Computed values

## CaPt<sub>2</sub>Ga<sub>2</sub> (I4/mmm)
r²SCAN results
bulk elastic modulus: 111 GPa

## Co2Ni2Ga3 (R3)
r²SCAN results
largest atom-resolved magnetic moment: 2.02 μB
volume magnetization μ<sub>0M</sub>: 0.42 T
absolute spin polarisation at the Fermi level: 11 %
FM stabilisation energy against the most favourable competing order: 41 meV per magnetic atom